DFT results

Task: estimate the r²SCAN result for Ru6Ti5Sb (Immm).
Answer: DOS at EF 0.24 per eV per atom

Task: estimate the r²SCAN result for SnGa3Ir2Ca2 (Cm).
Answer: DOS at EF 0.45 per eV per atom

Task: estimate the r²SCAN result for PdBa3Te2O9 (P-3m1).
Answer: DOS at EF 0.030 per eV per atom

Task: estimate the r²SCAN result for FeCrNb (Imma).
Answer: DOS at EF 0.89 per eV per atom

Task: estimate the r²SCAN result for InFe8Ta3 (P3m1).
Answer: DOS at EF 0.64 per eV per atom

Q: What does r²SCAN give for Sc5Se7 (C2/m)?
A: The DOS at EF is 0.23 per eV per atom.

Task: estimate the r²SCAN result for AuNi3La2Si4 (P-4m2).
Answer: DOS at EF 0.46 per eV per atom

Q: What does r²SCAN give for SnZn2Zr (P4/mmm)?
A: The DOS at EF is 0.26 per eV per atom.

Task: estimate the r²SCAN result for Co3CdN (Pm-3m).
Answer: DOS at EF 0.55 per eV per atom

Task: estimate the r²SCAN result for Sr2Rh4GeBi3 (P-4m2).
Answer: DOS at EF 0.58 per eV per atom

Q: What does r²SCAN give for Hf4Fe2Ga5 (P2/m)?
A: The DOS at EF is 0.49 per eV per atom.

Q: What does r²SCAN give for AlGa4Zn3Ba2 (P-4m2)?
A: The DOS at EF is 0.34 per eV per atom.

Q: What does r²SCAN give for Zr2TaRh (P4/mmm)?
A: The DOS at EF is 0.76 per eV per atom.

Q: What does r²SCAN give for Zn3AuPd4 (P4/mmm)?
A: The DOS at EF is 0.25 per eV per atom.

Q: What does r²SCAN give for AgNi3CaB (P6/mmm)?
A: The DOS at EF is 0.30 per eV per atom.

Task: estimate the r²SCAN+rVV10 result for UCuKSe4 (P21/m).
Answer: DOS at EF 0.20 per eV per atom

Q: What does r²SCAN give for Al4Ir5Mg (P4/mmm)?
A: The DOS at EF is 0.12 per eV per atom.

Q: What does r²SCAN give for Co2Gd2I (P-6m2)?
A: The DOS at EF is 1.01 per eV per atom.

Task: estimate the r²SCAN result for GaIr4Nb3 (P4/mmm).
Answer: DOS at EF 0.63 per eV per atom

Q: What does r²SCAN give for IrNiMnNb (Pmmm)?
A: The DOS at EF is 0.60 per eV per atom.

Task: estimate the r²SCAN result for Pd3NiCa2Ge4 (P-4m2).
Answer: DOS at EF 0.47 per eV per atom

Task: estimate the r²SCAN+rVV10 result for BaZnP (C2/m).
Answer: DOS at EF 0.14 per eV per atom

Q: What does r²SCAN give for V3Sb2S6 (P63/mcm)?
A: The DOS at EF is 0.25 per eV per atom.

Q: What does r²SCAN give for ZrGe2 (Cmcm)?
A: The DOS at EF is 0.26 per eV per atom.

Task: estimate the r²SCAN result for Ga2Co4LaCa2 (C2/m).
Answer: DOS at EF 0.51 per eV per atom

Q: What does r²SCAN give for Ga2Ni4La2Sr (C2/m)?
A: The DOS at EF is 0.61 per eV per atom.

Q: What does r²SCAN give for Mg5Pd2Ag (Pbam)?
A: The DOS at EF is 0.32 per eV per atom.

Q: What does r²SCAN+rVV10 give for BiSnInCa (Pmmm)?
A: The DOS at EF is 0.45 per eV per atom.

Q: What does r²SCAN give for Zn2Au3Pd7 (Fmmm)?
A: The DOS at EF is 0.56 per eV per atom.

Q: What does r²SCAN give for In6Ho11Si4 (I4/mmm)?
A: The DOS at EF is 0.45 per eV per atom.

Task: estimate the r²SCAN result for PdCu14Si (Amm2).
Answer: DOS at EF 0.31 per eV per atom

Task: estimate the r²SCAN result for LaMg4Ni (Pmma).
Answer: DOS at EF 0.68 per eV per atom